Simulation summary

Formula & Symmetry & System & Theory & Remark & Result \\
\hline
splitting of surface-bound SiCl into adsorbed chlorine and silicon atoms on Cu(111) & - & - & optB88-vdW//rev-vdW-DF2 & not checked against measurements & energy of reaction with all species adsorbed separately 0.25 eV \\
model SiOCH: methylated a-SiO2, 2.8 Si-CH3 nm⁻², 1.4 OH nm⁻² & - & reaction Mo(C6H6)2 → Mo(C6H6)* + C6H6, 1.45 nm² surface unit cell, gas-phase pressure of 10 Pa & transition-state theory on ωB97M-V//r²SCAN+rVV10 & r2SCAN+rVV10 missed its lab check on sticking probabilities; a lower path may exist; a structure isn't fully relaxed; an upper limit; from a constrained structure, not a true saddle; one patch of a glass that a learned potential made; the slab may have a lower form; with estimated vibrations & log10 of the net turnover frequency in s⁻¹ at 150 °C, neglecting competing reactions -20.5; log10 of the net turnover frequency in s⁻¹ at 250 °C, neglecting competing reactions -16.0; log10 of the net turnover frequency in s⁻¹ at 350 °C, neglecting competing reactions -13.0; log10 of the net turnover frequency in s⁻¹ at 450 °C, neglecting competing reactions -10.8 \\
layered hexagonal GaN, held flat, with Ge substituted on 12.5% of cation sites and 4.17% of cation sites left vacant for charge compensation & - & zero stress, one Ga40Ge6N48 special quasirandom structure (SQS) & r²SCAN & not checked against measurements & energy relative to the wurtzite phase 429.9 meV per formula unit \\
O(2×1)/Mo(110) with threefold-hollow adsorption at θ_O = 0.5 & - & O atom (in C5MoO5; bonded to C, and to Mo of the surface; O-C 1.18 Å, O-surface Mo 2.46 Å) of reacted Mo(CO)6 (split into C5MoO5 (on Mo and O) and CO (on Mo)), adsorption density 0.89 nm⁻² & r²SCAN ΔSCF on r²SCAN+rVV10 geometries & not checked against measurements; other products may be lower & shift in oxygen 1s binding energy, referred to the vacuum level by adding the adsorbate-free surface's work function, from that of oxygen bonded to carbon in molybdenum hexacarbonyl vapor -2.77 eV; initial-state part of the O 1s shift (relative to O bonded to C in gaseous hexacarbonylmolybdenum, after adding the adsorbate-free surface's work function) -0.01 eV; final-state (screening) part of the O 1s shift (relative to O bonded to C in gaseous hexacarbonylmolybdenum, after adding the adsorbate-free surface's work function) -2.76 eV \\
gas-phase reaction RhCp(chd) → Rh(chd) + Cp & - & chd: 1,3-cyclohexadiene & a collision-limit estimate on CCSD(T)//PBE0-D3(BJ) & not checked against measurements; a structure keeps a stray imaginary mode & upper bound on log10(k∞/s⁻¹) at 200 °C -31.3; upper bound on log10(k∞/s⁻¹) at 300 °C -22.2; upper bound on log10(k∞/s⁻¹) at 400 °C -15.8 \\
4H-carborundum & #186 & vacancy-vacancy pair (V_Si–V_Si), Si(h)–Si(h) pair, M = 6 μB (q = -2), M = 5 μB (q = -3), metastable at q = -2 & HSE & the same atoms are lower as another defect; the spin is unsure; the pair isn't bound at some charges; such energies were too low in their lab check & vertical emission energy for recombination of a conduction band electron with the defect in charge state -2 0.86 eV; optical ionization energy (vertical) for electron detrapping from charge -3 1.35 eV; classical (Franck-Condon) emission energy for radiative hole capture at charge -3 1.79 eV; vertical photoionization energy for hole emission from charge state -2 2.28 eV \\
P42/nmc-phase HfO2 with 3.12% La and 3.12% Sc cation substitution, compensated by vacancies on 1.56% of the O sites & - & zero stress, one Hf30LaScO63 special quasirandom structure (SQS) & r²SCAN+rVV10 & this method missed its lab check; the tetragonal cell is distorted, and is tetragonal only on average & ⟨ε^S⟩, static relative permittivity 29.8; smallest principal component of the clamped static dielectric tensor 23.2; intermediate principal component of the static permittivity tensor (clamped) 31.2; ε_max^S (static, largest principal value) 35.1 \\
monoclinic (P21/c) ZrO2 with Ga on 6.25% of the cation sites and compensating vacancies on 1.56% of the O sites & - & clamped to the polar phase's (001) plane at +3% biaxial strain, in its own lowest orientation, one quasi-random Zr30Ga2O63 cell & r²SCAN & not checked against measurements & calculated bandgap energy (counting any defect levels) 4.21 eV \\
zinc blende indium monoantimonide & #216 & H interstitial, μi = μi(pure element) for every species & rev-vdW-DF2 with HSE06 band edges & an unsure finite-size correction; not checked against measurements & ΔHf (EF = E_VBM + Eg/2) 0.89 eV; favored charge state for the Fermi level at the gap center 1 e \\
bare (0001) surface of α-Al2O3 & - & reaction Al* + 3 HCl(g) + 2 PMe3(g) → Al vacancy holding 3 H + AlCl3(PMe3)2(g) at a top Al atom (originally bonded to 3 O), 1.37 nm² surface cell & RPBE//r²SCAN+rVV10 & not checked against measurements & energy of the overall reaction per atom removed -2.77 eV \\
LaPdTl & P-62m & r2SCAN structure & LAK + Boltzmann transport with a constant relaxation time & the same calculation in r2SCAN missed its lab check on Hall coefficients for a constant mean free path; so anisotropic that a polycrystal's value can lie far from the mean & ordinary RH at 295 K (H ∥ a, low-field limit, negative if electron-like) 2.98 ×10⁻¹⁰ m³/C; ordinary Hall resistivity per unit field ρH/B at 295 K for weak B along c (negative for electron-like conduction) 9.20 ×10⁻¹⁰ m³/C; low-field ordinary Hall constant at 295 K, averaged over field directions (positive if hole-like) 5.06 ×10⁻¹⁰ m³/C \\
α-NaHg & - & structure optimized with r2SCAN, axes chosen so that b > a > c & LAK + Boltzmann transport with a constant mean free path & the same calculation in r2SCAN missed its lab check; so anisotropic that a polycrystal's value can lie far from the mean & ordinary RH at 295 K (H ∥ a, low-field limit, negative if electron-like) -4.82 ×10⁻¹⁰ m³/C; ordinary Hall coefficient for B ∥ b and ωcτ ≪ 1 at 295 K (RH < 0 for electrons) -3.26 ×10⁻¹⁰ m³/C; ordinary Hall resistivity per unit field ρH/B at 295 K for weak B along c (negative for electron-like conduction) -4.71 ×10⁻¹⁰ m³/C; low-field ordinary Hall constant at 295 K, averaged over field directions (positive if hole-like) -4.26 ×10⁻¹⁰ m³/C \\